Compound  Symmetry  Theory  Remark  Mixing energy relative to ScCu2Al3 and ScAg2Al3 in the P6/mmm structure [meV atom⁻¹]
Sc2CuAg3Al6  P-6m2  r²SCAN  doubtful: the cell and its end members may not have kept one structure  9.302